AlNbRu2 [Fm-3m], (110) face, thickness t = 8.7 Å; DFT (PBEsol) (remark: doubtful: it includes the strain energy of another functional's geometry); surface energy σ: 2.82 J m-2
AuNiSn8 [C222]; PET-OMat-S (machine-learned potential); Voigt–Reuss–Hill shear modulus: 15.72 GPa; aggregate Young's modulus Y (VRH): 42.65 GPa
Ru2TaTi, (110)-cut slab, ~9 Å thick, outermost Ru replaced by Ni; DFT (LDA); work function Φ: 4.31 eV
S5SeTa3, 2D slab; revPBE (remark: doubtful); work function Φ: 4.83 eV